GGA-PBEsol predicts that Mn2FePd3 [Pmmm] (remark: not the ground state) has a theoretical density of 9.639 g/cc, an average distance from each atom to its closest neighbor of 2.655 Å, an a-axis lattice constant of 2.800 Å, a lattice constant b of 3.566 Å, a cell parameter along the c axis of 8.367 Å and an average of the 12 shortest interatomic distances from the Pd site of 2.706 Å.
GGA-PBEsol predicts that Ag₃In [P3̄m1] (biaxial ε∥ = -1.2%, (0001) plane) (remark: doubtful) has a mean Fermi velocity ⟨vF⟩ of 12.16 10⁵ m/s.
revTPSS predicts that Fe2Ge [P63/mmc] has a theoretical band gap of 0.00 eV.
SevenNet-0 (machine-learned potential) predicts that Ta₃Mo₂VC₆ [Pm] has a lowest zone-center optical phonon frequency (negative if imaginary) of -36.81 1/cm.
DFT-LDA predicts that Hf2SnSiO8 [I-4m2] (-1.5% biaxial strain in the (001) plane) (remark: doubtful) has a hole effective mass mh* harmonically averaged over directions of 1.374 m0.
TPSS predicts that Ag₃Zn [Pm3̄m] (in the Hg₃Zn lattice) (remark: doubtful) has a mean Fermi velocity ⟨vF⟩ of 10.34 10⁵ m/s.
BLYP gives a sheet of WS2 a CBM depth below vacuum of 3.51 eV.
PBE+U predicts that V2ReO6 [P42/mnm] has a maximum site-projected spin moment of 1.930 μ_B.
PBE+D3(BJ) predicts that InGa3Se4 [P3m1] (remark: without LO-TO splitting) has a highest-frequency Γ mode without LO–TO splitting of 303 1/cm.
PET-OMat-S (machine-learned potential) predicts that W₇Ru [P4̄m2] has a formation energy per atom of 0.16 eV per atom.
GGA-PBE predicts that wurtzite tin monocarbide (input structure: wurtzite (B4)) has a formation energy per atom of 0.75 eV per atom.
optB88-vdW predicts that NaNbN₂ [R3̄m] (uniaxial strain ∥ [11̄00]: -1%) has a strain energy of 1.416 meV atom⁻¹ and an applied uniaxial stress (σ > 0 for tension) of -3.791 GPa.